Calculated properties

bare W(110), reaction C4H7O* + H2O → butanal + OH* at a full inhibitor layer of butanal (bound by butanal → C4H7O* + ½ H2; 4.0 per nm²), 1.48 nm² cell by RPBE//r²SCAN+rVV10 (remark: r2SCAN+rVV10 missed its lab check on layers' densities and losses; other bonds change too) → reaction energy between isolated reactants and isolated products -0.05 eV, energy cost of desorbing the volatile by-product -0.51 eV
step Co(CH3CH(CH2)NC(CH3)NCH(CH3)CH3)* → Co* + CH3CH(CH2)NC(CH3)NCH(CH3)CH3* on the (100) face of CoSi, Co/Si-terminated by optB88-vdW//rev-vdW-DF2 (remark: this method puts whole depositions too far uphill) → energy of reaction with all species adsorbed separately 0.32 eV
amorphous WO3 with 4.1 × 10¹⁴ OH/cm² (model of W native oxide), reaction O-H* + Ru(PhEt)(Et-chd) → O-Ru(Et-chd)(PhEt·H)* (Ru(PhEt)(Et-chd) = (1-ethyl-1,4-cyclohexadiene)(ethylbenzene)ruthenium), 1.46 nm² surface unit cell by optB88-vdW//r²SCAN+rVV10 (remark: not checked against measurements; one patch of a glass that a learned potential made; the path runs on past a lower product) → ΔE_rxn (separated reactants → adsorbed products) -1.43 eV
reaction Al(iPr-amd)Cl* → AlCl* + iPr-amd* on Al/Co-terminated CoAl(110), iPr-amd: N,N'-diisopropylacetamidinate by optB88-vdW//rev-vdW-DF2 (remark: this method puts whole depositions too far uphill; the program warned about an electronic state) → energy of reaction with all species adsorbed separately 0.41 eV
the reaction CH3CH* → CH2CH* + H* on N-terminated ε-TaN(10-11) by RPBE//rev-vdW-DF2 (remark: not checked against measurements) → energy of reaction with all species adsorbed separately -0.38 eV
formation of Ni(TMEDA)Cl* and Al(C2H5)2Cl* from Ni(TMEDA)Cl2* and Al(C2H5)2* over Al/Ni-terminated NiAl(110), tmeda: tetramethylethylenediamine by r²SCAN+rVV10//rev-vdW-DF2 (remark: this method puts whole depositions too far uphill) → energy of reaction with all species adsorbed separately -0.75 eV
Si0.5Ge0.5(100)-(2×1) with the dangling bond of each dimer atom saturated by one H, reaction Si-H* + Ru(tmm)(CO)3 → Si-Ru(CO)3(tmm·H)* (Ru(tmm)(CO)3 = tricarbonyl(trimethylenemethane)ruthenium), 1.22 nm² surface unit cell by optB88-vdW//r²SCAN+rVV10 (remark: not checked against measurements; one random arrangement of the alloy) → ΔE_rxn (separated reactants → adsorbed products) -0.92 eV
model native oxide of Cu: Cu2O(100), bridging OH coverage 5.6 per nm², reaction Ru(chd)(CO)3 → Ru(chd)(CO)2* + CO (Ru(chd)(CO)3 = tricarbonyl(1,3-cyclohexadiene)ruthenium), 1.43 nm² surface unit cell by r²SCAN+rVV10 (remark: not checked against measurements) → ΔE_rxn (separated reactants → adsorbed products) -0.16 eV, reaction energy between isolated reactants and isolated products 0.73 eV, overall energy change from isolated reactants to isolated products (with annealing of the surface) 0.52 eV, energy cost of desorbing the volatile by-product 0.89 eV
the reaction cyclo[C(CH2CH3)(O)CHCHCHCH]* → CH3CH2C(O)CHCHCHCH* on Mo(110) by rev-vdW-DF2 (remark: not checked against measurements) → energy of reaction with all species adsorbed separately -0.41 eV
OSiO* → SiO* + O* on Ir(211) by optB88-vdW//rev-vdW-DF2 (remark: not checked against measurements) → energy of reaction with all species adsorbed separately -0.12 eV
Si(110), with one H on each top Si atom, etch step (*Si)SiF3 + HF(g) + HF(g) → *SiH + HF(g) + SiF4(g) (HF breaking the last Si-Si back bond, with a second HF as the proton's relay; once the site has reacted with 2 HF), 1.25 nm² cell by RPBE//r²SCAN+rVV10 (remark: not checked against measurements; may include the relief of strain in an etched pit) → ΔE_rxn with reactants and products at infinite separation -3.29 eV, reaction energy before product desorption (relative to isolated reactants) -3.13 eV, ΔE_des for removal of both gas-phase products -0.16 eV
reaction Hacac* → acac* + H* on Si-terminated PtSi(011) (axes b < a < c), Hacac: acetylacetone (enol), acac: acetylacetonate by RPBE//rev-vdW-DF2 (remark: not checked against measurements) → energy of reaction with all species adsorbed separately -0.72 eV
the reaction MoH(Cp)* → Mo(Cp)* + H* on Si-terminated hexagonal MoSi2(10-11) by RPBE//rev-vdW-DF2 (remark: this method puts whole depositions too far uphill) → energy of reaction with all species adsorbed separately -0.03 eV
hydroxylated β-Ga2O3(010), with 5.8 terminal OH and 5.8 bridging OH per nm², etch step *Ga + *OH + HCl(g) → *Ga-Cl + H2O(g) (HCl turning OH into H2O), 1.37 nm² cell by RPBE//r²SCAN+rVV10 (remark: not checked against measurements) → ΔE_rxn with reactants and products at infinite separation -0.49 eV, reaction energy from separated reactants to separated products at the most favorable site found -0.54 eV, reaction energy before product desorption (relative to isolated reactants) -0.62 eV, energy required to desorb the volatile reaction product 0.13 eV
AlN(0001), with NH2 on three in four of the top Al atoms and NH3 on the rest, reaction N-H* + Ru(chd)(CO)3 → N-Ru(CO)3(chd·H)* (with further changes of bonds; Ru(chd)(CO)3 = tricarbonyl(1,3-cyclohexadiene)ruthenium), 1.00 nm² cell by r²SCAN+rVV10 (remark: not checked against measurements; includes a surface proton's move; other bonds change too; the polar slab has an unscreened field) → ΔE_rxn (separated reactants → adsorbed products) 1.30 eV
amorphous InGaZnO4 with 6.9×10¹⁴ OH/cm², reaction O-H* + O-HfCl3* → (O)2HfCl2* + HCl (later ligand exchange; following O-H* + HfCl4 → O-HfCl3* + HCl; the grafted Hf is bonded to one O and one OH of the surface), surface cell area 1.16 nm² by rev-vdW-DF2//r²SCAN+rVV10 (remark: not checked against measurements; one patch of a glass that a learned potential made) → reaction energy with products at infinite separation 1.39 eV, reaction energy including product desorption, at the best site found 1.25 eV
phosphorus-doped oxide (PSG) with 1 P per 8 Si (Si32P4O74 cell), reaction P=O + H2O → P(OH)-OH of one molecule with one P=O bond, at one 1.46 Å bond picked as typical, with the attacked P bonded to 4 O, and the double bond's O to 1 P by PBE0-D3(BJ) on r²SCAN+rVV10 geometries (remark: the same calculation in r2SCAN+rVV10 missed its lab check on reaction energies; the glass is a bond-switching model) → E(product) − E(empty glass) − E(free molecule) 0.41 eV
reaction CCHCHCHC* → CHCHCHC* + C* on Ni/Si-terminated NiSi(010) (axes b < a < c) by optB88-vdW//rev-vdW-DF2 (remark: not checked against measurements; the surface itself rearranges) → energy of reaction with all species adsorbed separately -0.27 eV
the reaction NH* → H* + N* on Ni(111) by r²SCAN+rVV10//rev-vdW-DF2 (remark: not checked against measurements) → energy of reaction with all species adsorbed separately 0.36 eV
reaction SiH4* + Cl* → SiH3* + HCl* on Si-terminated NbSi2(10-12) by rev-vdW-DF2 (remark: not checked against measurements) → energy of reaction with all species adsorbed separately 1.16 eV
surface reaction CHC(ads) → CH(ads) + C(ads) on iodine-covered Ru(0001) (5.9 I atoms/nm²), 1.02 nm² surface supercell by r²SCAN+rVV10//rev-vdW-DF2 (remark: not checked against measurements) → energy of reaction with all species adsorbed separately -0.42 eV
decomposition of surface-bound O3 to surface-bound O2 and O on Rh(111) already carrying 6.0 O adatoms per nm², 1.01 nm² surface supercell by RPBE//rev-vdW-DF2 (remark: not checked against measurements; an adsorbed state may be short-lived; it may split as it lands) → energy of reaction with all species adsorbed separately -1.82 eV
reaction CO* → C* + O* on Sc/Si-terminated ScSi(010) (axes c < a < b) by RPBE//rev-vdW-DF2 (remark: not checked against measurements; the program warned about an electronic state) → energy of reaction with all species adsorbed separately -0.20 eV
the reaction CH3CHC* → CH2CHC* + H* on Al-terminated RuAl(100) by rev-vdW-DF2 (remark: not checked against measurements) → energy of reaction with all species adsorbed separately -0.05 eV
hydroxylated m-HfO2(001) with 7.6 bridging OH groups per nm², reaction O-H* + O-Hf(NEtMe)3* → (O)2Hf(NEtMe)2* + HNEtMe (later ligand exchange; following O-H* + Hf(NEtMe)4 → O-Hf(NEtMe)3* + HNEtMe; the grafted Hf is bonded to two O and one OH of the surface), surface cell area 1.06 nm² by ωB97M-V//r²SCAN+rVV10 (remark: not checked against measurements) → reaction energy with products at infinite separation 0.72 eV, reaction energy including product desorption, at the best site found 0.61 eV, reaction energy with products still adsorbed -0.70 eV, energy needed to release the adsorbed product into the gas phase 1.42 eV
otherwise hydrogen-covered (000-1) face of 4H-SiC with bilayer steps, reaction SiHCl(g) → SiHCl* (addition to dangling bonds; the Si atom bridges the two sites) at an atom of a step's edge and the lower terrace's nearest (bare Si and bare C), surface cell area 2.62 nm² by RPBE//r²SCAN+rVV10 (remark: not checked against measurements) → reaction energy ΔE, separated reactants → product -3.94 eV
decomposition of surface-bound SiHF to SiF* and H* on Ru/Si-terminated CsCl-type RuSi (110) by optB88-vdW//rev-vdW-DF2 (remark: not checked against measurements) → energy of reaction with all species adsorbed separately 0.10 eV
fluorinated alpha-Al2O3(0001), 15.3 F/nm², ligand transfer F* + SiCl2(CH3)2 → Cl* + SiFCl(CH3)2, which hands Cl to a top Al atom (originally bonded to 3 O and 3 F), surface unit cell of 1.37 nm² by ωB97M-V//r²SCAN+rVV10 (remark: not checked against measurements; a surface atom is also pulled from its site; the product has a lower form) → ΔE (separated reactants → separated products) 2.73 eV, energy of the desorbed gaseous product relative to its adsorbed state 1.39 eV
reaction Sc(MeCp)* → Sc(cyclo[C(CH2)CHCHCHCH])* + H* on Al/Sc-terminated Al3Sc(111) by RPBE//rev-vdW-DF2 (remark: this method puts whole depositions too far uphill) → energy of reaction with all species adsorbed separately 0.54 eV
amorphous TiO2 with 4.1 OH per 100 Å² of surface, reaction O-H* + MoO2Cl2 → O-MoOCl2(OH)*, 1.46 nm² surface unit cell by optB88-vdW//r²SCAN+rVV10 (remark: not checked against measurements; one patch of a glass that a learned potential made) → ΔE_rxn (separated reactants → adsorbed products) -1.11 eV
bond scission in adsorbed SiHBr2 yielding SiHBr* + Br* on the Si/Ti-terminated (131) plane of the C54 polymorph of TiSi2 (Miller indices for a < b < c) by optB88-vdW//rev-vdW-DF2 (remark: not checked against measurements) → energy of reaction with all species adsorbed separately -0.79 eV
surface dissociation step CH3C(CH)OH* + * → CH3C(CH)O* + H* on Al/Rh-terminated RhAl(110) by rev-vdW-DF2 (remark: not checked against measurements) → energy of reaction with all species adsorbed separately -0.63 eV